Pt incorporated on the C sublattice (Pt$_{\mathrm{C}}$) in β-carborundum (q = +1, S = 1/2, n$_{def}$ = 1 × 10²⁰ cm⁻³, no scattering by free electrons or holes) was studied in PBEsol (partly with r2SCAN force constants) + T-matrix and Boltzmann transport (remark: the same calculation in r2SCAN missed its lab check on dopants that give free carriers; leaves out scattering by the defect's spin or reorientation; from a small supercell, whose images affect the defect strongly; rough, as it relaxed to another structure than r2SCAN's; that move may be an artifact of one k-point; rough, as its distortion may be an artifact of one k-point), where its κ$_{lat}$ at 300 K with the defects modeled as pure mass disorder equals 153 W/(m·K).